Simulation summary

Compound; Space group; System; Method; Remark; Shortest Ga-As bond (at the Ga core) [Å]; Longest Ga-As bond (at the Ga core) [Å]; Shortest Ga-Ga bond (at the Ga core) [Å]; Longest Ga-Ga bond (at the Ga core) [Å]
cubic GaAs; F-43m, No. 216; interstitial Frank partial, Burgers vector 1/3⟨111⟩, line along ⟨110⟩, fault plane (111), core structure: 5/7 ring, with every atom fourfold, dipole array with cores 20 Å apart; r2SCAN; "not checked against measurements; the cell has little or no gap, so it may not be converged"; 2.38; 2.68; 2.52; 2.58